LaS [Fm$\bar{3}$m, cubic], with the lattice vectors of LuS by DFT-PBE => single-crystal elastic constant C44 4.30 GPa, ν (Hill average) 0.390
MgGeN2 [P3m1] by PET-OMat-S+D3(BJ) (machine-learned potential) => single-crystal elastic constant C44 57.34 GPa